DFT results

Calculations on the (10-14) facet of AlCr7O12 in R3 with r2SCAN+U yield a surface energy of 1.68 J/m².
With DFT-r2SCAN, we obtain for the (-112) surface of Ca3YAlTi3O12 in P1 a surface energy of 1.37 J/m².
With r2SCAN+U, we obtain for Mn3TiTc2O9 in Cc a volume per atom of 10.9 Å^3/atom.
With DFT-r2SCAN, we obtain for the (101) surface of Nb5B2N2 in Cmmm a surface energy of 2.18 J/m².
With DFT-r2SCAN, we obtain for BaMnSbSe4 in Pnma a net magnetic moment μ of 0.57 μB/atom.
Calculations on Sr2YBiSe5 in C2/m with DFT-r2SCAN yield a volume per atom of 31.8 Å^3/atom.
Calculations on GeNbO4 in C2/m with r2SCAN+rVV10 yield a mass density of 6.07 g/cm³, a decomposition energy (negative if stable) of 50 meV/atom and an energy of cohesion of 6.08 eV/atom.
Calculations on Mn3WN4 in P-43m with DFT-r2SCAN yield a bulk modulus B_0 of 131 GPa.
Calculations on Cu2SiO4 in P42/nnm with r2SCAN+U+rVV10 yield a volume per atom of 10.9 Å^3/atom.
With DFT-r2SCAN, we obtain for CoPd2Cu in P-6m2 a net magnetic moment μ of 0.62 μB/atom.
Calculations on Ni2ZrO5 in Cmcm with r2SCAN+U yield a largest local moment of 1.19 μ_B, a magnetization of 0.25 T, an abs((N_↑ − N_↓)/(N_↑ + N_↓)) at E_F of 100 % and a ferromagnetic stabilization energy relative to the lowest competing magnetic order of 18 meV per magnetic atom.
With r2SCAN+U, we obtain for maricite-type AgMnVO4 a spin-spiral stabilization energy relative to the most stable collinear configuration of 0.0 meV per magnetic atom, a portion of the energy cost of twisting the magnetic order offset by frustrated couplings of 100 %, a spin-spiral turn angle between the closest neighbors that turn, measured from collinear alignment of 0.00 degrees and a turn angle per unit length of the magnetic spiral of 0 ° per nm.
Calculations on La3NbS5 in P21/m with r2SCAN+rVV10 yield a volume per atom of 24.2 Å^3/atom.
With r2SCAN+rVV10, we obtain for Y6CN2 in C2/m a volume per atom of 21.6 Å^3/atom.
Calculations on the (0001) facet of MoP2S2 in P63/mmc with r2SCAN+rVV10 yield a surface energy of 0.18 J/m².
With DFT-r2SCAN, we obtain for ZrMo2O5 in P-1 a formation enthalpy of -2.51 eV/atom.